A zinc–oxygen divacancy in wurtzite ZnO (charge +2, spin 1, about Cs symmetry, nucleus: Zn with 4 O at 1.93 to 2.00 Å, 2.0 Å from the atom with the most spin, mean of 2 alike) was studied in PBEsol on HSE06 geometries (remark: the isotropic part lacks core polarization), where its isotropic part of the zinc-67 hyperfine coupling equals -7.66 MHz and its b(⁶⁷Zn) (hyperfine convention A∥ = a + 2b) equals -0.99 MHz.

A complex of a zinc monovacancy and indium-site tungsten in InGaZnO4 in P2/m (Ga and Zn ordered in rows, charge +2, spin 1/2, on the In site with 6 O at a mean 2.19 Å, about C1 symmetry, nucleus: Zn with 4 O at 1.97 to 2.00 Å, 2.0 Å from the atom with the most spin) was studied in r²SCAN on HSE06 geometries (remark: not fully relaxed; the isotropic part lacks core polarization), where its isotropic part of the zinc-67 hyperfine coupling equals -17.0 MHz and its b(⁶⁷Zn) (hyperfine convention A∥ = a + 2b) equals -1.48 MHz.

Within DD-PBE0 on HSE06 geometries, silicon-site zinc in sinoite (Si2N2O) (charge +1, spin 3/2, about C1 symmetry, nucleus: Zn with 1 O at 1.81 Å and 3 N at 1.92 to 1.97 Å, part of the defect, 1.97 Å from the atom with the most spin) (remark: not fully relaxed; the isotropic part lacks core polarization) is found to have an isotropic part of the zinc-67 hyperfine coupling of -19.5 MHz and a b(⁶⁷Zn) (hyperfine convention A∥ = a + 2b) of 1.44 MHz.

A complex of a substitutional zinc dopant and a substitutional arsenic dopant in diamond cubic Si (charge +1, spin 1, about C3v symmetry, nucleus: Zn with 3 Si at 2.43 to 2.44 Å and 1 As at 2.44 Å, part of the defect and with the most spin) was studied in PBEsol on HSE06 geometries (remark: the ground state is unsure; probably depends on the cell's size; the isotropic part lacks core polarization), where its isotropic part of the zinc-67 hyperfine coupling equals -5.35 MHz and its b(⁶⁷Zn) (hyperfine convention A∥ = a + 2b) equals -3.37 MHz.